Calculated properties

Q: What does DFT-PBEsol give for a substitutional Zn dopant (Zn_Pt) in fcc Pt (remark: this method missed its lab check)?
A: The ΔEf at a hydrostatic volume change ΔV/V0 = -1.5% is -53 meV, the ΔEf at a hydrostatic volume change ΔV/V0 = +1.5% is 46 meV, the change in defect formation energy at -2% biaxial strain in the (111) plane is -48 meV, the change in defect formation energy at +2% biaxial strain in the (111) plane is 62 meV, the change in defect formation energy at -1% strain under uniaxial stress along [100] is -6 meV and the change in defect formation energy at +1% strain under uniaxial stress along [100] is 5 meV.

Task: estimate the optB88-vdW//rev-vdW-DF2 result for the decomposition of surface-bound OSiO to surface-bound SiO and oxygen adatom on Ru(101̄5) (remark: not checked against measurements).
Answer: reaction energy relative to isolated adsorbed species, without coadsorbate interactions -0.26 eV